| formula | case | functional | remark | ¹⁷O quadrupolar coupling constant C_Q [MHz] |
|---|---|---|---|---|
| amorphous InGaZnO4 | O atom (bonded to 3 In and 1 Ga at 1.95 to 2.34 Å), defect-free, quenched sample 4 | r2SCAN with semicore states | such values missed their lab check; a learned potential made the glass | 1.74 |